Simulation summary

Task: estimate the r²SCAN result for the Cs-Ba-Ag compound CsBa2Ag6 (space group #191).
Answer: net moment 0.00 μB/atom

Q: What does r²SCAN give for Ho2NiTe2 (space group P-4m2) (remark: 4f moments left out)?
A: The net moment is 0.00 μB/atom.

Q: What does r2SCAN+rVV10 give for O7 P2 Pb1 (space group #148)?
A: The net moment is 0.00 μB/atom.

Q: What does r²SCAN give for SrSiF6 (space group P42/mcm)?
A: The net moment is 0.00 μB/atom.

Q: What does HSE give for Cu2GaAlO4 (space group C2/m)?
A: The net moment is 0.00 μB/atom.

Q: What does r2SCAN+rVV10 give for the Hg-Zn compound HgZn (space group #166)?
A: The net moment is 0.00 μB/atom.

Q: What does r2SCAN+rVV10 give for ThRh3B (space group Pm-3m)?
A: The net moment is 0.00 μB/atom.

Q: What does GGA-PBE give for Th2Ga (space group I4/mcm)?
A: The net moment is 0.00 μB/atom.

Task: estimate the r²SCAN result for the Th-U-Re compound ThU3Re8 (space group #8) (remark: the magnetic order is undecided).
Answer: net moment 0.41 μB/atom

Task: estimate the r²SCAN result for Pt2PdGa (space group P4/mmm).
Answer: net moment 0.00 μB/atom

Q: What does r2SCAN+rVV10 give for As1 Cl1 F4 (space group #1)?
A: The net moment is 0.00 μB/atom.

Task: estimate the BEEF-vdW result for the La-Ir-Ga-Sn compound LaIrGaSn2 (space group #129).
Answer: net moment 0.00 μB/atom

Task: estimate the r²SCAN result for the Tb-Ni-Ir compound Tb2Ni3Ir (space group #166) (remark: 4f moments left out).
Answer: net moment 0.00 μB/atom

Q: What does GGA-PBE give for F3 Na1 O2 Tl2 (space group #59)?
A: The net moment is 0.00 μB/atom.

Q: What does r2SCAN+rVV10 give for Cs2PdPt (space group Amm2)?
A: The net moment is 0.00 μB/atom.

Q: What does r²SCAN give for AgAlTi2O6 (silver aluminum titanium oxide) (space group #148)?
A: The net moment is 0.00 μB/atom.

Task: estimate the r2SCAN+U result for LiNi3O6 (lithium nickel oxide) (space group #12) (remark: the magnetic order is undecided).
Answer: net moment 0.10 μB/atom

Q: What does GGA-PBE give for Th2Ge (thorium germanide) (space group #140)?
A: The net moment is 0.00 μB/atom.

Q: What does GGA-PBEsol give for Ba1 Ge1 O9 Si3 (space group #188)?
A: The net moment is 0.00 μB/atom.

Task: estimate the GGA-PBE result for thorium monosilicide (ThSi) (space group #63).
Answer: net moment 0.00 μB/atom

Q: What does optB86b-vdW give for Tl3GaS3 (thallium gallium sulfide) (space group #14)?
A: The net moment is 0.00 μB/atom.

Q: What does r2SCAN+rVV10 give for LaCu2GaSe4 (lanthanum copper gallium selenide) (space group #121)?
A: The net moment is 0.00 μB/atom.

Q: What does r²SCAN give for ω-FeCu2Al7?
A: The net moment is 0.00 μB/atom.

Task: estimate the r2SCAN+rVV10 result for Ag9GaS6 (silver gallium sulfide) (space group #198).
Answer: net moment 0.00 μB/atom